DFT results

Crystal, Space group, Case, Functional, Result
AgMg, R-3m, -, AM05, "resistivity times mean free path, ρλ (along c) 9.030 10⁻¹⁶ Ω m²"
LaIn3Si2, P6/mmm, -, PBEsol, formation energy -0.01 eV per atom
hexagonal Os, No. 194, -, r2SCAN, density of states within about 0.2 eV of the Fermi level 0.561 states/eV per atom; mean Fermi velocity 8.152 10⁵ m/s
orthorhombic HfMoNi, No. 74, "(001) in-plane biaxial strain of -1.5%, no out-of-plane cell relaxation", PBEsol, "density of states within about 0.2 eV of the Fermi level 1.012 states/eV per atom; energy relative to the unstrained cell 10.32 meV/atom; mean in-plane stress, positive in tension -7.329 GPa"